Simulation summary

crystal	case	theory	remark	result
Si on C's site near the interface of nitrided SiO2 on the polar faces of 4H-SiC	3.1 Å into the 4H-SiC from interface 2, the C face, (000-1), of 4H-SiC against nitrided SiO2, at a site bonded to 4 Si	HISS	one site in one model; a metastable level in HSE06; not converged with the cell's size; a broken-symmetry spin state; the same calculation in HSE06 missed its lab check	transition level above valence band of 4H-SiC (+2/+1) 0.30 eV
H_i near the Al2O3/4H-SiC(0001) interface	Al2O3/4H-SiC(000-1) C-face interface 2, 0.4 Å into the amorphous Al2O3, neighbours 1 C at q = +1 and 1 C at q = -1	hybrid DFT (HSE06)	one site in one model; one charge is only metastable; includes a wider rearrangement of the stack; the H stays a proton, with its electrons on the stack's own atoms; this method missed its lab check	transition level above valence band of 4H-SiC (0/-1) -1.43 eV; transition level below conduction band of 4H-SiC (0/-1) 4.56 eV; transition level above valence band of amorphous Al2O3 (0/-1) 0.98 eV; transition level below conduction band of amorphous Al2O3 (0/-1) 4.46 eV